Computed values

Within CAM-B3LYP, carbon at the nitrogen position (C_N) (next to 3 Al and 1 Sc) in ScGaAlN3 (P63mc, hexagonal) (1 in every 18 substituted) is found to have a calculated energy gap between occupied and unoccupied states of 5.200 eV, a total magnetic moment per cell of 1 μ_B and a largest single-site spin moment (m_max) of 0.543 μ_B.
Within BEEF-vdW, the (010) surface plane of ordered CdS0.6Se0.2Te0.2 (Imm2, orthorhombic) (6.4 Å thick) is found to have a valence band maximum below the vacuum level of 5.45 eV.
The (110) surface plane of Ce2Si7 (Cmmm, orthorhombic) (5.7 Å thick) was studied in r²SCAN, where its average nearest-neighbour interatomic distance equals 2.574 Å, its extent of the slab's atomic coordinates along the surface normal equals 4.683 Å and its shortest interatomic contact equals 2.345 Å.
LaIn2Sn (P4/mmm, tetragonal) was studied in HSE06, where its DOS within ~0.4 eV of EF equals 0.421 states/eV per atom.